First-principles data

According to DFT (r2SCAN), orthorhombic intermetallic La₃Ru [Cmcm] has a crystallographic density Dx of 6.80 g cm⁻³.
At the DFT (r2SCAN) level, monoclinic calcium iridium antimonide Ca₄IrSb [C2/c] shows a crystallographic density Dx of 4.38 g cm⁻³.